{"formula": "ZrSSe", "sg": "P3m1, #156", "case": "2D slab, 1-layer-thick film", "xc": "PBE+D3(BJ)", "ionization energy [eV]": 5.80}